Computed values

With DFT-HSE06, we obtain for tetragonal (P42/nmc) HfO₂:Eu with Eu at a cation-site fraction of 12.5% and compensating V_O at an O-site fraction of 3.12% (fully relaxed, single Hf₂₈Eu₄O₆₂ SQS) (remark: not checked against measurements; the tetragonal cell is distorted, and is tetragonal only on average) a mean optical permittivity of 4.35.
With LAK on r2SCAN geometries, we obtain for an O atom (bonded to 1 In, 1 Ga and 1 Zn; 3.32 Å from the defect) at an O vacancy holding one H (charge -1; as H on metal; the missing O was bonded to 2 In and 1 Ga; nearest metals Ga at 1.7 Å, In at 2.1 Å, Zn at 2.7 Å, In at 3.4 Å and Zn at 3.5 Å) in amorphous In-Ga-Zn oxide (In:Ga:Zn = 4:2:3) (remark: such values missed their lab check; a learned potential made the glass; it may ionize in a larger cell; metals trap two of the electrons, and in HSE06 such forms are almost never as stable as charge +1; includes a lasting rearrangement of the glass) a quadrupole coupling C_Q of ¹⁷O of 6.14 MHz.
Calculations on the reaction Ru(cymene)(tmm)(g) + 28 H2O(g) → Ru(s) + 14 CO2(g) + 38 H2(g) (cymene: p-cymene, tmm: trimethylenemethane) with CCSD(T) with measured sublimation enthalpies yield a reaction enthalpy at 298 K of 12.34 eV.
Calculations on a zero-bias MIM junction of FE Hf₀.₅Zr₀.₅O₂(001) (Pca2_1) with Mo(110) on both sides (film: 10 cation layers, ordered alloy, single domain, electrodes: BCC Mo strained to film, interfaces: abrupt, polarization reference: cubic fluorite) with LDA on r2SCAN+rVV10 geometries (remark: the same calculation in HSE06 missed its lab check) yield an electron barrier (interface that the polarization points away from) of 1.34 eV, an electron barrier (interface that the polarization points toward) of 1.16 eV, a hole barrier (interface that the polarization points away from) of 2.64 eV and a hole barrier (interface that the polarization points toward) of 2.83 eV.